Computed values

1. gas-phase reaction SiH2Cl2 + NH3 → SiHCl2(NH2) + H2: PBE0-D3(BJ) magnitude of the imaginary vibrational frequency at the first-order saddle point 1474 cm^-1, transition-state N-H bond length (bond being broken) 1.245 angstrom, transition-state Si-H bond length (bond being broken) 1.778 angstrom, transition-state H-H bond length (bond being formed) 1.102 angstrom, d$_{TS}$(Si-N), forming bond 1.839 angstrom
2. gas-phase reaction As(OiPr)3 → As(OH)(OiPr)2 + propene: PBE0-D3(BJ) magnitude of the imaginary vibrational frequency at the first-order saddle point 1557 cm^-1, transition-state C-H bond length (bond being broken) 1.277 angstrom, transition-state O-C bond length (bond being broken) 2.125 angstrom, d$_{TS}$(O-H), forming bond 1.399 angstrom